Simulation summary

crystal & symmetry & system & theory & remark & result & observed \\
\hline
Cl$_{6}$CsNi$_{2}$Rb & #187 & - & r2SCAN+rVV10 & - & maximum atom-resolved spin moment 1.600 μB & - \\
Li$_{4}$SSe$_{3}$ & #156 & - & PBEsol & - & E$_{f}$ -0.9 eV atom⁻¹ & - \\
iron palladium & #166 & (11$\bar{2}$0) facet, 6.8 Å film & EAM (force field) & - & E$_{surf}$ 1.8 J m-2 & - \\
GaInN$_{3}$Sc & #156 & neutral Ga interstitial (Ga$_{\mathrm{i}}$), 24-atom cell, from the pure elements & LDA & doubtful: it includes the strain energy of another functional's geometry & energy of formation 4.2 eV & - \\
BeO$_{6}$Zn$_{5}$ & #157 & - & PBE & - & ρ 5.286 g cm⁻³; mean nearest-neighbour distance 1.858 Å; cell parameter a 5.515 Å; unit-cell edge length c 5.151 Å; mean bond length at the Be site for 4-fold coordination 1.692 Å; mean bond length at the Zn site for 4-fold coordination 2.003 Å & - \\
C54-titanium disilicide & - & (100) facet, 7.2 Å film & PBE & - & E$_{surf}$ 2.1 J m-2 & - \\
HfZr2CN2 & I4mm & W substituting for Hf, 1 in 5 & PBE & - & substitution energy 3.5 eV & - \\
indium monophosphide & - & thin (110)-oriented layer, about 8 Å thick, with Bi for the outermost P & PBE & - & VBM depth below vacuum 3.5 eV & - \\
silicon(IV) oxide & #9 & (010) facet, 4.4 Å film & PBE+D3 & - & VBM depth below vacuum 8.3 eV & SiO2 (amorphous): ionisation energy = 9.4 eV \\
rhombohedral germanium(II) selenide & #160 & 2D form, 2 layers & rev-vdW-DF2 & - & cleaving energy 0.7 J m-2 & - \\
MgZn3O4 & Amm2 & - & PBEsol & - & average volume per atom 12 Å^3/atom & - \\
HfSiV & #129 & (100) facet, 7.2 Å film & r²SCAN & - & E$_{surf}$ 2.8 J m-2 & - \\
Co$_{4}$Ru & #12 & (001) facet, 10.5 Å film & r²SCAN & - & magnetization M 1.6 μB/atom & - \\
MnS2 & Pnma & - & PBEsol & not the ground state & magnetization M 0.8 μB/atom & - \\
rock salt rubidium hydride & - & (110) facet, 4.2 Å film & TPSS & - & conduction band minimum below the vacuum level 0.7 eV & - \\
Mg$_{2}$Mn$_{2}$N & #123 & neutral Mg-site vacancy (V$_{\mathrm{Mg}}$), 30-atom cell, from the pure elements & PBE & not the ground state; doubtful & energy of formation 0.5 eV & - \\